Simulation summary

A sheet of Nb2CS2 (R-3m) (3 layers) was studied in vdW-DF-C09, where its work function equals 5.55 eV.